near-interface Si dangling bond with three O back-bonds at SiO2/Si-strained Si0.5Ge0.5(001), 3.6 Å into the amorphous SiO2 from interface 2, total charge 0, reaction: Si• + H2S → Si-SH + H by r2SCAN+rVV10 (remark: one path at one site in one model; an end point may not be fully relaxed; not checked against measurements) -> barrier for the forward reaction 0.15 eV, barrier height for the reverse reaction 0.05 eV, ΔE_rxn 0.11 eV
Si dangling bond (Si_2O≡Si•) near the interface of the HfO2/SiO2 stack with Si(001) (model 2), 0.5 Å into the Si from interface 1, the upper (001) face of Si against SiO2, total charge 0, reaction: Si• + HCl → Si-Cl + H by r²SCAN (remark: one path at one site in one model; not checked against measurements) -> barrier for the forward reaction 0.53 eV, barrier height for the reverse reaction 0.41 eV, ΔE_rxn 0.12 eV
O vacancy near the monoclinic-HfO2(001)/amorphous-SiO2 interface, 2.2 Å into the amorphous SiO2 from interface 1, total charge 0, reaction: among the atoms of Si-Si + HCl, a step that breaks Si-Si and Cl-H and forms Hf-Cl, Hf-O, Si-Cl, Si-O and Si-H by r²SCAN (remark: one path at one site in one model; a more direct path may be much lower; HSE06 and r2SCAN have different tops; not checked against measurements) -> barrier for the forward reaction 1.35 eV, barrier height for the reverse reaction 3.50 eV
O vacancy near the interface of SiO2-on-Si(001) (structure model 3), 0.9 Å into the Si from interface 1, total charge 0, reaction: among the atoms of Si-Si + NH3, a step that breaks N-H and forms Si-H by RPBE (remark: one path at one site in one model; a more direct path may be much lower; not checked against measurements) -> barrier for the forward reaction 0.66 eV, barrier height for the reverse reaction 0.72 eV
a regular O atom near the interface of Si4O5N2 on Si(001), 0.5 Å into the amorphous Si4O5N2 from interface 2, total charge +1, reaction: H in a bond of the channel → H on the interface's O by r²SCAN (remark: one path at one site in one model; not checked against measurements) -> barrier for the forward reaction 1.51 eV, barrier height for the reverse reaction 0.94 eV, ΔE_rxn 0.57 eV
V_O near the SiO2/Al0.25Ga0.75N interface on the polar faces of Al0.25Ga0.75N, 5.9 Å into the amorphous SiO2 from interface 1, the metal face, (0001), of Al0.25Ga0.75N against SiO2, total charge 0, reaction: among the atoms of Si-Si + a free H atom, a step that forms Si-H by r²SCAN (remark: one path at one site in one model; a more direct path may be much lower; the start was held apart, and is no minimum; a doubtful saddle; no saddle lies above both ends; not checked against measurements) -> barrier for the forward reaction 0.00 eV
•Si≡C3 defect near the Al2O3/4H-SiC(0001) interface, 0.8 Å into the 4H-SiC from interface 1, the Si face, (0001), of 4H-SiC against Al2O3, total charge 0, reaction: Si• + HCl → Si-Cl + H by HSE (remark: one path at one site in one model; the start was held apart, and is no minimum; a doubtful saddle; no saddle lies above both ends; not checked against measurements) -> barrier for the forward reaction 0.00 eV
•Ge≡Ge3 defect near the GeO2/Ge(001) interface, 1.5 Å into the Ge from interface 2, total charge 0, reaction: Ge• + H2O → Ge-OH + H by HISS (remark: one path at one site in one model; more than one step, with one saddle converged; not checked against measurements) -> barrier for the forward reaction 1.67 eV
Si dangling bond with three Si back-bonds near the SiO2/Si0.75Ge0.25(001) interface, the Si0.75Ge0.25 strained to Si, 0.8 Å into the Si0.75Ge0.25 from interface 2, total charge 0, reaction: Si-H + NH3 → Si-NH2 + H2 by RPBE (remark: one path at one site in one model; not checked against measurements) -> barrier for the forward reaction 0.93 eV, barrier height for the reverse reaction 0.89 eV, ΔE_rxn 0.05 eV
near-interface As dangling bond back-bonded to one Al, one Ga and one In in Al2O3/As-terminated In0.5Ga0.5As(001), 1.1 Å into the In0.5Ga0.5As from interface 1, the upper As-terminated (001) face of In0.5Ga0.5As against Al2O3, total charge 0, reaction: among the atoms of As-H + HF, a step that breaks As-H, Al-O and F-H and forms As-As, O-Al, O-Al, Al-O, Al-O and H-H by HSE (remark: one path at one site in one model; a more direct path may be much lower; an end point may not be fully relaxed; may include a change elsewhere in the stack; not checked against measurements) -> barrier for the forward reaction 0.11 eV, barrier height for the reverse reaction 1.52 eV
oxygen vacancy near the interface between a HfO2/SiO2 stack and Si0.75Ge0.25(001) strained to the silicon lattice, 1.2 Å into the amorphous SiO2 from interface 1, the upper (001) face of Si0.75Ge0.25 against SiO2, total charge 0, reaction: Si-Si + HF → Si-F + H-Si by r2SCAN+rVV10 (remark: one path at one site in one model; may include a change elsewhere in the stack; not checked against measurements) -> barrier for the forward reaction 0.93 eV, barrier height for the reverse reaction 3.21 eV, ΔE_rxn -2.28 eV
an O vacancy near the interface of nitrided SiO2 on the polar faces of 4H-SiC, 2.1 Å into the amorphous SiO2 from interface 1, the Si face, (0001), of 4H-SiC against nitrided SiO2, total charge 0, reaction: Si-Si + HF → Si-F + H-Si by r²SCAN (remark: one path at one site in one model; an end point may not be fully relaxed; not checked against measurements) -> barrier for the forward reaction 0.82 eV, barrier height for the reverse reaction 3.31 eV, ΔE_rxn -2.49 eV